r2SCAN gives Ag2GaAlSe4 [I-4] a cell length a of 6.008 Å and a cell length c of 10.95 Å.
LDA gives a 2D form of orthorhombic Sb₂Se₃ (layer count 1) an E_vac − E_CBM of 4.51 eV. In the lab, Sb2Se3 (Pnma) shows an electron affinity of 4.15 eV.
r2SCAN gives the Hf-Rh-Pt-Zn compound HfRhPtZn [#119] a cell length a of 4.143 Å and a cell length c of 7.242 Å.
r2SCAN predicts that a (010) slab of Ga₂SeTe₂ [#9] (14.0 Å thick film) has a surface energy per unit area of 0.48 J/m².
MVS predicts that C substituting for P in BaV2P2 [I4/mmm] (1 in 10) has a density of states within about 0.4 eV of the Fermi energy of 0.649 states/eV per atom.
TM predicts that the Nb-Mn-Pd compound Nb₂MnPd [#123] has a density of states within about 0.2 eV of the Fermi energy of 0.691 states/eV per atom and an average Fermi velocity of 3.318 10⁵ m/s.
r2SCAN gives a (100) thin film of Fe-Pd-Ni compound Fe₂Pd₃Ni (t_film ≈ 12 Å, surface ∥ parent {112}_tet, Ru replacing the outermost Fe) a magnetization M of 1.35 μ_B/atom.
WC gives Fe3PbGe2 [P6/mmm] a magnetization M of 0.58 μ_B/atom.